Simulation summary

When the (C(Si) + C(i)) complex in Si (silicon) (charge 0, spin 1, about D2d symmetry, nucleus: Si with 4 Si at 2.35 Å, 5.49 Å from the atom with the most spin, mean of 8 alike) is calculated with DD-PBE0 on HSE06 geometries (remark: the isotropic part lacks core polarization), the ²⁹Si Fermi contact term is -6.96 MHz and the b(²⁹Si) (A∥ = a + 2b) is -0.59 MHz.